RuNbO4 (I41md) (bands: r2scan, kelvin: 600) was studied in r2SCAN+DMFT on the frontier bands at 600 K, paramagnetic, where its paramagnetic DMFT energy gap in a low-energy model of the frontier bands equals 0.0 eV and its screened local moment along a single axis in paramagnetic frontier-band DMFT equals 0.8 μB.

GdVO3 (gadolinium vanadium oxide) (Pnma, orthorhombic) (bands: r2scan, kelvin: 600) was studied in r2SCAN+DMFT on the frontier bands at 600 K, paramagnetic, where its paramagnetic DMFT energy gap in a low-energy model of the frontier bands equals 1.7 eV and its screened local moment along a single axis in paramagnetic frontier-band DMFT equals 2 μB.